Calculated properties

the Co<sub>5</sub>Pt<sub>6</sub>Ni(001) surface (Immm) (16.9 Å slab) was studied in PBEsol, where its mean distance to the nearest neighbour equals 2.578 Å, its distance between the film's outermost nuclei equals 15.06 Å and its shortest distance between two atoms equals 2.520 Å.

Within r2SCAN+SOC, the SrAuP(001) surface (P2<sub>1</sub>3) (13.1 Å slab) is found to have an ionization potential of 3.8 eV.